Simulation summary

We ran rev-vdW-DF2 on the NH adsorbate on an ε-TaN(10-11) slab with N termination and found that its shortest bond from adsorbate N to surface Ta is 2.10 Å and its N-H bond length within the adsorbate is 1.03 Å.

We ran rev-vdW-DF2 on N2O adsorbed on bare Ta(110) (coverage 0.81 per nm², intact) (remark: at best metastable, as a reacted form is lower in r2SCAN+rVV10) and found that its shortest bond from adsorbate N to surface Ta is 2.08 Å.